Simulation summary

At the r2SCAN ΔSCF on r2SCAN+rVV10 geometries level, a surface Al atom (bonded to 3 N, and to Cl of the adsorbate; level with the adsorbate-free surface's top heavy atom; one of 2 alike) beside the adsorbed product of the step Si2Cl6 → SiCl3* + SiCl3* (SiCl3 = trichlorosilyl) on clean AlN(101̄0) slab (adsorbed at an areal density of 1.08/nm²) (remark: its lab check passed, but had no case like this; the product may have lower forms) shows an Al 2p3/2 CLS relative to the substrate component of 0.47 eV, a ΔBE_initial(Al 2p3/2) vs. substrate peak of 0.38 eV and a final-state contribution to the Al 2p3/2 core-level shift relative to the substrate peak of 0.09 eV.